Computed values

## amorphous SiO2 surface with 4.1 OH groups per nm², band of the O-H stretch of OH bonded to Si (2 modes per cell) at the reacting site before the step O-H* + SiCl4 → O-SiCl3* + HCl, in-plane cell area of 1.5 nm²
rev-vdW-DF2 results
remark: such values missed their lab check in r2SCAN+rVV10; one small patch, and a learned potential made the glass
harmonic vibrational frequency (intensity-weighted average): 3716 1/cm

## clean (2 × 1) Si(001) surface, band of the bend of GeH bonded to three Si (2 modes per cell) at the reacting site after the step SiH4(g) → SiH3* + H* (at neighbouring atoms of two dimers in one row (bare Ge and bare Ge)), in-plane cell area of 2.4 nm²
r2SCAN+rVV10 results
remark: the product may have lower forms
harmonic vibrational frequency (intensity-weighted average): 570 1/cm
harmonic band position after H → D exchange: 406 1/cm